[DFT (r2SCAN)] TiRh4Zn2In in P4/mmm: shear modulus = 85.2 GPa, Young's modulus = 223 GPa, Poisson ratio = 0.31, density = 10.2 g/cm³, hydrostatic bulk modulus = 196 GPa, universal anisotropy index = 0.29